rhombohedral Sb2Te3 [R-3m], Mo on Sb's site
functional: r2SCAN+rVV10
dNN(Mo–Te) at q = 0: 2.84 Å
off-center displacement of Mo (charge state 0): 0.23 Å